First-principles data

GaGdIr<sub>3</sub>Y (space group R3m, #160) was studied in PBEsol+U (remark: doubtful: it includes the strain energy of another functional's geometry), where its energy of mixing from Y2Ir3Ga and Gd2Ir3Ga in the R-3m structure equals 1.410 meV/atom.